gamma′-TaCo3, Mo-on-Ta substitution, 1 out of 8 by SCAN+rVV10 (remark: doubtful: it includes the strain energy of another functional's geometry) → ΔE_sub 1.0 eV
TiS (P63/mmc), Sn substituting for Ti, 1 in 18 by DFT-LDA (remark: doubtful: it includes the strain energy of another functional's geometry) → ΔE_sub 5.5 eV
monoclinic CsSbF4 (C2, monoclinic), O-on-F substitution (1-fold site), 1 out of 16 by DFT (PBEsol) → ΔE_sub 2.5 eV
rhombohedral Sr2IrZn (R3m, rhombohedral), La-on-Sr substitution (site 1 of 2), 1 out of 14 by DFT (PBEsol) → ΔE_sub -0.4 eV
In3NP2 (Cm), As substituting for N (site 2 of 2), 1 in 6 by SCAN+rVV10 (remark: doubtful: it includes the strain energy of another functional's geometry) → ΔE_sub -0.7 eV
monoclinic Ti2CoAl (Cm, monoclinic), vanadium-on-Ti substitution (3-fold site), 1 out of 18 by DFT (PBEsol) → ΔE_sub 0.3 eV
Ni5InP (P4/mmm), Co substituting for Ni (12-fold site), 1 in 20 by PET-OMat-S (machine-learned potential) → ΔE_sub 0.7 eV
Ti2RhPtCu2Al2 (P-4m2), Ag substituting for Pt, 1 in 4 by PET-OMat-S (machine-learned potential) → ΔE_sub 2.2 eV
stannite-type Cu2HgGeS4, Cd-on-Cu substitution, 1 out of 8 by DFT (PBEsol) → ΔE_sub 0.4 eV
triclinic PtSi4P4 (P1, triclinic), Ge-on-Si substitution (site 4 of 4), 1 out of 16 by r2SCAN+SOC (remark: doubtful: it includes the strain energy of another functional's geometry) → ΔE_sub 0.4 eV
orthorhombic Ca2CuO3 (Immm, orthorhombic), P-on-Cu substitution, 1 out of 5 by PET-OMAD-S (machine-learned potential) → ΔE_sub -1.8 eV
hexagonal perovskite Ba5Nb4O15, Ca-on-Nb substitution (3-fold site), 1 out of 4 by rMS-RPBEl (remark: doubtful: it includes the strain energy of another functional's geometry) → ΔE_sub 6.6 eV